First-principles data

formula	symmetry	functional	result
SrYAuSi3	Fmmm	DFT-r2SCAN	volume 21.6 Å³/atom
Zr6NbIr5 intermetallic	Cmmm	DFT-r2SCAN	interband ε2 (3 eV) 15; interband ε2 (5 eV) 13